DFT results

Formula & Case & Functional & Remark & Result \\
\hline
amorphous phase of InGaZnO$_{4}$ (270 K/ps quench) & O atom (bonded to 1 Ga and 3 Zn; to 1 Ga and 2 Zn without the defect; 3.73 Å from the defect) at an O vacancy holding two H (charge 0; as two H on metals; the missing O was bonded to 1 In, 1 Ga and 2 Zn; nearest metals Ga at 1.9 Å, Zn at 2.1 Å, Zn at 3.1 Å, In at 3.3 Å and In at 3.4 Å) & LAK on r2SCAN geometries & such values missed their lab check; a learned potential made the glass; includes a lasting rearrangement of the glass & quadrupole coupling C_Q of ¹⁷O -3.73 MHz \\
a-InZnO (In:Zn = 1:3) & O atom (bonded to 3 Zn; 3.74 Å from the defect) at an O vacancy (charge +2; the missing O was bonded to 1 In and 3 Zn; nearest metals Zn at 1.9 Å, In at 2.6 Å, Zn at 2.7 Å, Zn at 2.7 Å and Zn at 3.1 Å) & r²SCAN & such values missed their lab check; a learned potential made the glass & quadrupole coupling C_Q of ¹⁷O 3.87 MHz; field-gradient asymmetry η 0.44 \\
amorphous 3:1:2 indium-gallium-zinc oxide & O atom (bonded to 1 Ga and 3 Zn; 2.96 Å from the defect) at an O vacancy holding two H (charge +2; as one H on metal and a hydroxyl; the missing O was bonded to 2 In and 1 Ga; nearest metals Ga at 1.8 Å, In at 2.2 Å, In at 2.4 Å, Ga at 3.4 Å and Zn at 3.5 Å) & HSE06 on r2SCAN geometries & such values missed their lab check; a learned potential made the glass & quadrupole coupling C_Q of ¹⁷O 0.79 MHz \\
amorphous 2:1:1 indium-gallium-zinc oxide & O atom (bonded to 4 In; 3.13 Å from the defect) at an O vacancy (charge +2; the missing O was bonded to 2 In and 1 Zn; nearest metals In at 2.2 Å, Zn at 2.4 Å, In at 2.4 Å, In at 3.1 Å and Zn at 3.2 Å) & r²SCAN & such values missed their lab check; a learned potential made the glass & quadrupole coupling C_Q of ¹⁷O -1.89 MHz; field-gradient asymmetry η 0.78 \\